First-principles data

When CH₂CHCH(CH₂)O* → CH₂CHCHCH₂* + O* on Mo(110) is calculated with harmonic transition-state theory on optB88-vdW//rev-vdW-DF2 (remark: the same calculation in rev-vdW-DF2 missed its lab check on barriers), the log10 of the forward rate constant in s⁻¹ (200 °C) is 12.6, the log10 of the forward rate constant in s⁻¹ (300 °C) is 12.7, the log10 of the forward rate constant in s⁻¹ (400 °C) is 12.8 and the log10 of the backward rate constant in s⁻¹ (300 °C, per site at unit coverages) is -4.6.